First-principles data

Crystal, Space group, Functional, Remark, Magnetization M [Bohr magnetons per atom]
Al4 Co1 Fe2, I4/mmm, r2SCAN, -, 0.30
Mn2 Na3 O6 Sb1, C2/m, r²SCAN+U, -, 0.00
Ca4 Cd1 S5, R3m, HSE06, -, 0.00
NiAs-type NbS, -, r2SCAN, -, 0.00
Fe1 Sb2 Y6, P-62m, r2SCAN, -, 0.06
B2 C6 Ca1, P6/mmm, r²SCAN+rVV10, -, 0.00
B2 Fe5 Ge1, I4/mcm, r2SCAN, -, 1.46
Mn1 Pd3 Zn12, P4/mmm, PBEsol, -, 0.16
Hg1 Mg3 Te4, P-43m, r²SCAN+rVV10, -, 0.00
Fe4 Mn1 Ti1, P-3m1, r2SCAN, -, 1.94
Cd1 Eu3 O1, Pm-3m, r2SCAN, -, 4.51
Be1 Mg1 S2, I-42d, r2SCAN, -, 0.00
Mo1 Na1 O2, R-3m, r²SCAN+U, -, 0.00
Ba3 O5 Si1, I4/mcm, HSE06, -, 0.00
C1 N2 Ti6, C2/m, r2SCAN, -, 0.00
Se1 Ti1, Pnma, r2SCAN, -, 0.00
C3 Ta2 V2, C2/m, r2SCAN, -, 0.00
Ag2 Ge1 Hg1 S2 Se2, C2, r2SCAN, -, 0.00
Hf1 Ni1 Y1, Cmcm, r2SCAN, -, 0.00
antiperovskite Ti3AlN, -, r2SCAN, -, 0.00
As5 La1 O9, Cm, r²SCAN+rVV10, -, 0.00
Fe21 O23, P1, r²SCAN+U, -, 0.00
Na6Ag7, R-3m, r2SCAN, -, 0.00
Eu2 Ga3 Ir1, Cm, r2SCAN, -, 2.29
TlScS2, P63/mmc, r2SCAN, -, 0.00
Ba2 Bi3 Pa1, C2/m, r2SCAN, -, 0.00
Ag4 Ca1 Ga2, P42/mnm, r2SCAN, -, 0.00
Ti1 W7, Im-3m, r2SCAN, -, 0.00
O9 Ti1 V3, C2/m, r²SCAN+U, the magnetic order is undecided, 0.08
Al1 Cr1 Fe1 O4, Imma, HSE06, -, 0.14
B1 O3 P1 Sr3, P63/mmc, r2SCAN, -, 0.00
Sr2Sn, Pnma, HSE06, -, 0.00